Simulation summary

DFT (r2SCAN) run on rhombohedral In3TiO6 (R3, No. 146) (remark: doubtful: it includes the strain energy of another functional's geometry) finished: mixing enthalpy with respect to R-3c Ti2O3 and R-3c In2O3 = 57.34 meV per atom
RPBE+U run on rhombohedral InTiO3 (R3c, No. 161) (remark: doubtful: it includes the strain energy of another functional's geometry) finished: mixing enthalpy with respect to R-3c Ti2O3 and R-3c In2O3 = 56.51 meV per atom
DFT-LDA run on rhombohedral InTi3O6 (R3, No. 146) (remark: doubtful: it includes the strain energy of another functional's geometry) finished: mixing enthalpy with respect to R-3c Ti2O3 and R-3c In2O3 = 116.6 meV per atom